Computed values

Calculations on Ba2V3(PF6)F18 (space group R32) with HSE06 yield a computed smallest direct band-gap energy Eg,dir of 5.05 eV, a ρ of 1.77 g cm⁻³ and an energy above the convex hull of competing phases of 14 meV/atom.
Calculations on Be3Zn3P4 (space group Pmm2) with HSE06 yield a computed smallest direct band-gap energy Eg,dir of 1.86 eV.
Calculations on Al5RuO9 (space group P321) with r²SCAN yield a shear modulus G of 151.6 GPa and a Young's modulus of 380 GPa.
Calculations on the iron gallium chromium oxide Fe2GaCrO6 (space group Cm) with r2SCAN+U yield a volume per atom of 10.9 Å3/atom.
Calculations on KSr9Ti6V4N20 (space group P1) with r²SCAN yield a maximum local moment m_max of 0.59 Bohr magnetons, a magnetization of 0.02 T and a magnetic energy difference ΔE = E_other − EFM (lowest-energy other order) of -67 meV per magnetic atom.
With r2SCAN+U, we obtain for YCrNbO6 (space group Pc) a volume per atom of 11.5 Å3/atom.
With r²SCAN, we obtain for the yttrium magnesium nitride YMg3N3 (space group R-3m) a ΔHf of -1.17 eV atom⁻¹.
Calculations on CsK2LiGe2Si2(0 1 1) (space group P212121) with r²SCAN (remark: perhaps lowered by a distortion) yield a surface energy σ of 0.33 J/m^2.
Calculations on the lithium thallium bismuth antimonide Li8Tl4Bi3Sb (space group P-3m1) (start: HSE06) with G0W0 from HSE06 with spin-orbit coupling yield an energy margin of the topological classification (G0W0) of 0.42 eV, an E_inv (G0W0, negative for inverted bands) of -0.42 eV and a lasting inversion energy from one-shot GW of -0.42 eV.
With r²SCAN, we obtain for SrCu3SbO5 (space group P-1) a ΔHf of -1.42 eV atom⁻¹.
With r2SCAN+rVV10, we obtain for 2H-VSe2 a ΔHf of -0.85 eV atom⁻¹.
Calculations on InGaSe3 (space group Cc) with r2SCAN+rVV10 yield a magnetic moment per atom of 0.00 Bohr magnetons per atom.
With r²SCAN, we obtain for the rhenium manganese germanide ReMnGe2 (space group P21/m) a ρ of 10.24 g cm⁻³, an energy above the convex hull of competing phases of 59 meV/atom, a cohesive energy Ec of 4.65 eV atom⁻¹ and a DOS at EF of 0.39 per eV per atom.
With r2SCAN+rVV10, we obtain for the scandium vanadium telluride Sc2VTe4 (space group Cm) a ρ of 5.63 g cm⁻³, an energy above the convex hull of competing phases of 11 meV/atom and a cohesive energy Ec of 4.54 eV atom⁻¹.
With r²SCAN, we obtain for a (1 0 3) slab of Mn-Pt-Al compound Mn2Pt2Al (space group I4/mmm) a surface energy σ of 1.65 J/m^2.
With r²SCAN, we obtain for Ca2CuCoN2 (space group Pmmm) a ρ of 4.25 g cm⁻³, an energy above the convex hull of competing phases of 6 meV/atom and a cohesive energy Ec of 4.41 eV atom⁻¹.